First-principles data

- α-cristobalite SiO2(101) with 4.9 F per nm², etch step (*O)2SiF2 + HF(g) + NH3(g) → (*O)SiF3 + *OH + NH3(g) (HF breaking the Si-O back bond, with NH3 as the proton's relay; once the site has reacted with 1 HF), 1.63 nm² cell: rev-vdW-DF2//r2SCAN+rVV10 (remark: not checked against measurements) simultaneous adsorption energy of both reactant molecules (below zero when bound) -1.01 eV, energy of the separated products relative to the separated reactants -0.29 eV, reaction energy ΔE at the most favourable site found (isolated reactants to isolated products) -0.46 eV, E(adsorbed products) − E(separated reactants) -1.16 eV, desorption energy E_des of the volatile product 0.87 eV
- β-Si3N4(0001) terminated with 6.0 NH2 and 6.0 NH groups per nm², reaction N-SiH(NMe2)2* + NH3 + NH3 → N-SiH(NH2)(NMe2)* + HNMe2 + NH3 (co-reactant's ligand exchange; following N-H* + SiH(NMe2)3 → N-SiH(NMe2)2* + HNMe2; the grafted Si is bonded to one NH of the surface), 1.50 nm² cell: rev-vdW-DF2//r2SCAN+rVV10 (remark: not checked against measurements) Eco-ads (both molecules, before reaction), negative if bound -0.65 eV, energy of the separated products relative to the separated reactants 0.29 eV, ΔE_rxn (separated reactants → separated products, best site found) 0.09 eV, ΔE_rxn from separated reactants to products still adsorbed on the surface -0.40 eV, E_des of both gaseous products 0.69 eV